DFT results

r²SCAN gives InP (F-43m) (in shear on (001) along [110], other stresses relaxed) a lowest phonon frequency at 28% shear strain (small-supercell wavevectors, translational modes excluded, negative if imaginary) of 1.07 THz.
r2SCAN+rVV10 predicts that carbon (#194) (graphitic structure, in shear on (0001) along [1-100], other stresses relaxed) has a lowest phonon frequency at 6.1% shear strain (small-supercell wavevectors, translational modes excluded, negative if imaginary) of 1.17 THz.
r²SCAN gives purple plague (#225) (fluorite-type structure, in shear on (001) along [100], other stresses relaxed) (remark: the structure may change to another form before the highest stress) a lowest phonon frequency at 17.5% shear strain (small-supercell wavevectors, translational modes excluded, negative if imaginary) of 1.01 THz.
r²SCAN predicts that titanium nitride (#225) (in tension along [100], other stresses relaxed) (remark: past the first instability in r2SCAN) has a lowest phonon frequency at 10% tensile strain (small-supercell wavevectors, translational modes excluded, negative if imaginary) of -2.69 THz and a lowest phonon frequency at 12.5% tensile strain (small-supercell wavevectors, translational modes excluded, negative if imaginary) of -6.32 THz.
r²SCAN predicts that silicon carbide (#186) (4H polytype, in tension along [2-1-13], other stresses relaxed) has a lowest phonon frequency at 15% tensile strain (small-supercell wavevectors, translational modes excluded, negative if imaginary) of 5.09 THz.
r²SCAN gives hafnium oxide (#14) (baddeleyite structure, axes a < b < c, β = 100°, in compression along [010], other stresses relaxed) (remark: past the first instability in r2SCAN) a min. phonon freq. (10% compressive strain, small-supercell q-points, excl. Γ acoustic modes, imaginary if < 0) of 2.38 THz.
r²SCAN predicts that tungsten disilicide (#139) (C11b structure, under a constant hydrostatic pressure of 4 GPa, in tension along [001], other stresses relaxed, stress and strain counted from the hydrostatic state) (remark: past the first instability in r2SCAN) has a lowest phonon frequency at 10% tensile strain (small-supercell wavevectors, translational modes excluded, negative if imaginary) of -1.09 THz and a lowest phonon frequency at 15% tensile strain (small-supercell wavevectors, translational modes excluded, negative if imaginary) of -3.40 THz.
r²SCAN gives cobalt disilicide (#225) (fluorite-type structure, in uniaxial strain normal to (111), lateral lattice held) (remark: past the first instability in r2SCAN) a lowest phonon frequency at 27% tensile strain (small-supercell wavevectors, translational modes excluded, negative if imaginary) of -2.26 THz and a lowest phonon frequency at 30% tensile strain (small-supercell wavevectors, translational modes excluded, negative if imaginary) of -3.32 THz.
r²SCAN gives magnesium oxide (#225) (in shear on (110) along [1-10], other stresses relaxed) (remark: past the first instability in r2SCAN) a lowest phonon frequency at 17.5% shear strain (small-supercell wavevectors, translational modes excluded, negative if imaginary) of -4.28 THz and a lowest phonon frequency at 21% shear strain (small-supercell wavevectors, translational modes excluded, negative if imaginary) of -5.66 THz.
r²SCAN predicts that gallium arsenide (#216) (in uniaxial strain normal to (111), lateral lattice held) (remark: past the first instability in r2SCAN) has a lowest phonon frequency at 15% tensile strain (small-supercell wavevectors, translational modes excluded, negative if imaginary) of 1.87 THz.
r²SCAN predicts that tungsten (#229) (in tension along [110], other stresses relaxed) (remark: past the first instability in r2SCAN) has a lowest phonon frequency at 22.5% tensile strain (small-supercell wavevectors, translational modes excluded, negative if imaginary) of -1.53 THz.
r²SCAN predicts that Cu (Fm-3m) (in tension along [111], other stresses relaxed) (remark: past the first instability in r2SCAN) has a lowest phonon frequency at 12.5% tensile strain (small-supercell wavevectors, translational modes excluded, negative if imaginary) of 1.47 THz, a lowest phonon frequency at 15% tensile strain (small-supercell wavevectors, translational modes excluded, negative if imaginary) of 0.52 THz and a lowest phonon frequency at 17.5% tensile strain (small-supercell wavevectors, translational modes excluded, negative if imaginary) of -1.14 THz.
r²SCAN predicts that aluminum (#225) (in shear on (111) along [-1-12], other stresses relaxed) has a lowest phonon frequency at 14% shear strain (small-supercell wavevectors, translational modes excluded, negative if imaginary) of 1.91 THz.
r²SCAN predicts that ruthenium aluminide (#221) (under a constant hydrostatic tension of 2 GPa, in tension along [100], other stresses relaxed, stress and strain counted from the hydrostatic state) has a lowest phonon frequency at 15% tensile strain (small-supercell wavevectors, translational modes excluded, negative if imaginary) of 1.81 THz.
r²SCAN predicts that Si (Fd-3m) (under a constant hydrostatic tension of 2 GPa, in tension along [111], other stresses relaxed, stress and strain counted from the hydrostatic state) has a lowest phonon frequency at 15% tensile strain (small-supercell wavevectors, translational modes excluded, negative if imaginary) of 4.21 THz.
GGA-PBEsol gives cobalt (#194) (under a constant hydrostatic tension of 2 GPa, in tension along [2-1-10], other stresses relaxed, stress and strain counted from the hydrostatic state) a lowest phonon frequency at 7.5% tensile strain (small-supercell wavevectors, translational modes excluded, negative if imaginary) of 3.20 THz.
r²SCAN gives AlN (P63mc) (wurtzite structure, in shear on (11-22) along [-1-123], other stresses relaxed) a lowest phonon frequency at 21% shear strain (small-supercell wavevectors, translational modes excluded, negative if imaginary) of 3.77 THz.
r²SCAN predicts that gallium oxide (#12) (β-gallia-type structure, axes b < c < a, β = 104°, in uniaxial strain normal to (001), lateral lattice held) (remark: past the first instability in r2SCAN) has a lowest phonon frequency at 10.5% tensile strain (small-supercell wavevectors, translational modes excluded, negative if imaginary) of 2.19 THz.
r²SCAN gives LiTaO3 (R3c) (LiNbO3-type structure, in tension along [0001], other stresses relaxed) a lowest phonon frequency at 10% tensile strain (small-supercell wavevectors, translational modes excluded, negative if imaginary) of 3.09 THz and a lowest phonon frequency at 12.5% tensile strain (small-supercell wavevectors, translational modes excluded, negative if imaginary) of 2.79 THz.
r²SCAN gives germanium (#227) (in uniaxial strain normal to (110), lateral lattice held) a lowest phonon frequency at 21% tensile strain (small-supercell wavevectors, translational modes excluded, negative if imaginary) of 2.00 THz.
r²SCAN gives tantalum carbide (#225) (in tension along [100], other stresses relaxed) a lowest phonon frequency at 5% tensile strain (small-supercell wavevectors, translational modes excluded, negative if imaginary) of -0.56 THz.
r²SCAN gives tantalum nitride (#187) (WC-type structure, in hydrostatic tension) (remark: past the first instability in r2SCAN) a lowest vibrational frequency of a small supercell at 12% average linear strain (rigid translations removed, imaginary shown as negative) of -3.26 THz.
r²SCAN gives Ru (P63/mmc) (in uniaxial strain normal to (11-20), lateral lattice held) a lowest phonon frequency at 9% tensile strain (small-supercell wavevectors, translational modes excluded, negative if imaginary) of 1.93 THz.
r²SCAN gives PtAl2 (Fm-3m) (fluorite-type structure, in tension along [100], other stresses relaxed) (remark: past the first instability in r2SCAN) a lowest phonon frequency at 10% tensile strain (small-supercell wavevectors, translational modes excluded, negative if imaginary) of 0.95 THz, a lowest phonon frequency at 12.5% tensile strain (small-supercell wavevectors, translational modes excluded, negative if imaginary) of -0.85 THz, a lowest phonon frequency at 20% tensile strain (small-supercell wavevectors, translational modes excluded, negative if imaginary) of -1.91 THz, a lowest phonon frequency at 30% tensile strain (small-supercell wavevectors, translational modes excluded, negative if imaginary) of -2.16 THz and a lowest phonon frequency at 47.5% tensile strain (small-supercell wavevectors, translational modes excluded, negative if imaginary) of -5.46 THz.